Simulation summary

With HSE03, we obtain for Sc8Sn3GeN2 (Amm2) a calculated bandgap energy of 0.00 eV.